Simulation summary

* O-vacancy defect near the interface of an amorphous La₂O₃ film on amorphous HfO₂, 3.5 Å into the amorphous La2O3 from interface 2, at a site bonded to 4 La: DFT-HSE06 (remark: one site in one model; a nearby site is lower; a lower state of another sort isn't counted; not converged with the cell's size; a lower structure may be missing; this method missed its lab check; includes rebonding) vertical CTL (+2 → +1) referenced to the VBM of a-La₂O₃ 4.72 eV, Franck-Condon relaxation energy in charge state +1 after the vertical transition from +2 1.07 eV, vertical CTL (+1 → +2) referenced to the VBM of a-La₂O₃ 2.49 eV, Franck-Condon relaxation energy in charge state +2 after the vertical transition from +1 1.16 eV, mass-weighted distortion ΔQ (+2/+1) 11.2 amu^½ Å